Simulation summary

Ag2PbSnCl6 [R3, rhombohedral]
functional: r2SCAN+SOC
remark: doubtful
m_h* (harmonic average over directions): 1.736 m_0

Hf3Se2S3Te [P1, triclinic]
functional: rVV10
m_h* (harmonic average over directions): 0.307 m_0
G_Hill: 21.48 GPa
VRH Young's modulus: 53.11 GPa
maximum phonon frequency at Γ (simulation cell): 292.1 1/cm
alloy formation enthalpy from the R3 parent compounds Hf3Se5Te and Hf3S5Te: -0.321 meV atom⁻¹
polycrystalline Poisson's ratio ν (Hill average): 0.236

BaMg7O8 [P-6m2, hexagonal]
functional: PBEsol
m_h* (harmonic average over directions): 1.297 m_0
maximum phonon frequency at Γ (simulation cell): 648.2 1/cm

Li2ZnIn2Se4S [Cm, monoclinic]
functional: PBEsol
m_h* (harmonic average over directions): 0.400 m_0